Simulation summary

DD-RSH-CAM with spin-orbit coupling gives Na6BiH2Cl [Pmn21] a calculated excess of the least direct gap over the band gap by DD-RSH-CAM of 0.00 eV.
DD-RSH-CAM with spin-orbit coupling gives (NH4)2(Br3)Br [P-42m] a calculated excess of the least direct gap over the band gap by DD-RSH-CAM of 0.00 eV.
DD-RSH-CAM with spin-orbit coupling gives Rb3KNa2P2 [P3m1] a calculated excess of the least direct gap over the band gap by DD-RSH-CAM of 0.00 eV.